[DFT-HSE06] Ag3TaS4 (space group Pnma) (remark: relaxed again to a volume 9% larger than its try's): highest vibration at Γ, without the longitudinal shift, in HSE06 = 440 cm⁻¹, strength of the strongest infrared line in HSE06 = 590 km/mol per formula unit, strength per volume of all the infrared lines in HSE06 = 9.80 km/mol per Å³, share of the strongest infrared line in the strength of all, in HSE06 = 31 %
[DFT-r2SCAN] Sc3AlB (space group Pm-3m): density = 2.86 g/cm³, energy above competing phases = 161 meV/atom, cohesive energy = 4.71 eV/atom, states at Fermi level = 0.98 per eV per atom
[DFT-HSE06] La3Ag3Bi4 (space group I-43d): volume = 28.1 Å³/atom
[DFT-r2SCAN] Al3PtCo2 (space group P-3m1) (remark: the magnetic order is undecided): largest atomic moment = 1.15 μB, magnetisation = 0.00 T, size of the spin polarisation at Fermi level = 0.00 %, lead of parallel spins over the best other order = -2 meV per magnetic atom
[DFT-HSE06] K2N4O3 (space group Pmn2_1): computed least direct gap = 4.38 eV
[DFT-r2SCAN] Co3MgGe2 (space group P6/mmm): largest atomic moment = 1.13 μB, magnetisation = 0.00 T, size of the spin polarisation at Fermi level = 0.00 %, lead of parallel spins over the best other order = -29 meV per magnetic atom
[Boltzmann equation in r2SCAN, with Ta's mass set to 31] TaBi7O16 (space group P-1), temperature: 300, mass of: Ta, mass: 31.0: share of the lattice thermal conductivity that is tunnelling between modes at 300 K by the Boltzmann equation in r2SCAN, with one element's mass changed = 14.94 %, share of the heat-carrying phonons' scattering that is by four-phonon collisions at 300 K by the Boltzmann equation in r2SCAN, with one element's mass changed = 14.3 %, free path beyond which half of the heat is carried at 300 K by the Boltzmann equation in r2SCAN, with one element's mass changed = 15.3 nm, lattice thermal conductivity along a at 300 K by the Boltzmann equation in r2SCAN, with one element's mass changed = 3.29 W/(m K), lattice thermal conductivity along b at 300 K by the Boltzmann equation in r2SCAN, with one element's mass changed = 3.12 W/(m K), lattice thermal conductivity along c at 300 K by the Boltzmann equation in r2SCAN, with one element's mass changed = 3.55 W/(m K)
[DFT-r2SCAN] Mo2ZnCdN4 (space group P-3m1): volume = 10.5 Å³/atom
[DFT-r2SCAN] BiLuCl6 (space group Amm2): volume = 25.3 Å³/atom
[DFT-HSE06] Tb2BaS4 (space group Pnma) (remark: 4f levels left out): computed band gap = 2.57 eV
[r2SCAN+rVV10] Ba4GeSb4 (space group P-43n): net moment = 0.00 μB/atom
[G0W0 from r2SCAN (with r2SCAN's spin-orbit coupling added)] Li2GeS3 (space group Cmc21): computed least direct gap by G0W0 with spin-orbit coupling = 4.54 eV, computed excess of the least direct gap over the band gap by G0W0 with spin-orbit coupling = 0.25 eV
[DFT-r2SCAN] InNb8Sb (space group R-3m), (01-18) face: surface energy = 1.92 J/m2
[r2SCAN+rVV10] Cd3In4Al (space group I4/mmm), (100) surface: surface energy = 0.63 J/m2
[DFT-r2SCAN] Y2ON (space group I4_1/amd): width of the clear window above the lowest plasmon = 1.00 eV, width of the hyperbolic range of photon energy = 0.00 eV, chroma C* = 65, lightness L* = 92, redness a* = -14, yellowness b* = 64
[DFT-r2SCAN] Ra6LuAc(BO3)6 (space group R-3), temperature: 300: lattice thermal conductivity along c at 300 K by the Boltzmann equation in r2SCAN = 0.89 W/(m K)